C2Nb4PSn(11-20) (P-6m2), d_slab = 8.1 Å / DFT-HSE06 (remark: doubtful: it includes the strain energy of another functional's geometry) / surface energy: 2.46 J/m²
TaNbSe8 (P422), (100) surface, 11.8 Å film / DFT-PBEsol / surface energy: 0.17 J/m²
As3BGa3N(0 1 0) (Cm), d_slab = 3.7 Å / r2SCAN+rVV10 (remark: doubtful: it includes the strain energy of another functional's geometry) / surface energy: 0.36 J/m²
CaHg2(11-20) (P6/mmm), d_slab = 9.8 Å / PET-OMat-S (machine-learned potential) / surface energy: 0.54 J/m²
La3NiSi3(0 1 0) (Imm2), d_slab = 8.7 Å / DFT-r2SCAN / surface energy: 1.35 J/m²
Mg4PdZn2(0001) (R-3m), d_slab = 21.6 Å / PET-OMat-S (machine-learned potential) / surface energy: 0.68 J/m²
I3Rb(0 1 0) (Pnma), d_slab = 13.1 Å / r2SCAN+D4+SOC (remark: doubtful: it includes the strain energy of another functional's geometry) / surface energy: 0.12 J/m²
Ti4SiC2As (P-6m2), (11-20) surface, 4.6 Å film / DFT (LDA) (remark: doubtful: it includes the strain energy of another functional's geometry) / surface energy: 2.66 J/m²
Au2Pt(0001) (P-3m1), d_slab = 14.1 Å / DFT (LDA) (remark: doubtful: it includes the strain energy of another functional's geometry) / surface energy: 1.42 J/m²
Ge3MgSr(0 0 1) (Cmcm), d_slab = 8.1 Å / DFT-r2SCAN (remark: doubtful: it includes the strain energy of another functional's geometry) / surface energy: 0.66 J/m²
Co5GeMn6(0 1 0) (Cmmm), d_slab = 6.0 Å / DFT-PBEsol / surface energy: 2.78 J/m²
CoSiZr(1 0 0) (Pnma), d_slab = 12.8 Å / DFT-r2SCAN / surface energy: 2.42 J/m²
AlNY3(1 1 0) (Cmcm), d_slab = 10.2 Å / DFT-r2SCAN / surface energy: 1.14 J/m²
KVSe2 (P63/mmc), (11-20) surface, 5.2 Å film / optPBE-vdW (remark: doubtful: it includes the strain energy of another functional's geometry) / surface energy: 0.43 J/m²
NbPd2(1 0 0) (I4/mmm), d_slab = 5.0 Å / DFT-HSE06 (remark: doubtful: it includes the strain energy of another functional's geometry) / surface energy: 2.24 J/m²
CMn2Zn(10-10) (P6_3/mmc), d_slab = 4.9 Å / DFT-HSE06 (remark: doubtful: it includes the strain energy of another functional's geometry) / surface energy: 1.43 J/m²
Sn5HgSe6 (C2/m), (010) surface, 6.3 Å film / optPBE-vdW (remark: doubtful: it includes the strain energy of another functional's geometry) / surface energy: 0.52 J/m²
C2In2VZr3(11-20) (P3m1), d_slab = 4.9 Å / DFT-HSE06 (remark: doubtful: it includes the strain energy of another functional's geometry) / surface energy: 1.98 J/m²
C2N2TaZr3(11-20) (R-3m), d_slab = 4.8 Å / DFT-r2SCAN / surface energy: 3.30 J/m²
Au3CaY2(1 0 1) (P4/mmm), d_slab = 10.1 Å / rVV10 (remark: doubtful: it includes the strain energy of another functional's geometry) / surface energy: 1.30 J/m²
O8Sc2V3(1 0 0) (C2/m), d_slab = 14.9 Å / MACE-MPA-0 (machine-learned potential) / surface energy: 1.17 J/m²
V8W(1 0 1) (I4/mmm), d_slab = 5.7 Å / HSEsol (remark: doubtful: it includes the strain energy of another functional's geometry) / surface energy: 3.12 J/m²
pseudo-scheelite CsIO4(0 0 1), d_slab = 21.6 Å / SCAN+rVV10 (remark: doubtful: it includes the strain energy of another functional's geometry) / surface energy: 0.17 J/m²
Ba2HfO4(0 0 1) (I4/mmm), d_slab = 20.0 Å / r2SCAN+D3(BJ) / surface energy: 0.74 J/m²